DFT results

Compound & Symmetry & System & Functional & Result \\
\hline
W(111) & - & 7.3 Å film & GGA-PBEsol & mean nearest-neighbour distance 2.584 Å; vertical distance between the film's topmost and bottommost nuclei 5.876 Å; shortest nearest-neighbor distance 2.514 Å \\
CsCl-type PdAl & - & - & MEAM (force field) & volume 13.2 A^3/atom \\
AuCuSn$_8$(100) & C222 & 13.3 Å film & r²SCAN & workfunction 4.33 eV \\
HfSe$_2$ & P6$_3$/mmc & isolated sheet, 4 layers & PBE+D3(BJ) & conduction band minimum below the vacuum level 5.64 eV \\
ordered Mg$_{0.5}$Zn$_{0.5}$(100) & Pmmn & 6.2 Å film & GGA-PBEsol & workfunction 2.69 eV \\
beta-NiH(001) & - & 5.6 Å film & GGA-PBE & vertical distance between the film's topmost and bottommost nuclei 4.048 Å; shortest nearest-neighbor distance 1.783 Å \\
CaCuP & P6$_3$/mmc & $\mathrm{Cd_{Cu}}$ center, 1 in 8 & r²SCAN & energy of substitution 1.55 eV \\
dhcp Al & - & - & GGA-PBE & density of states within about 0.2 eV of the Fermi energy 0.411 states/eV per atom; average electron speed at the Fermi level 13.03 10⁵ m/s \\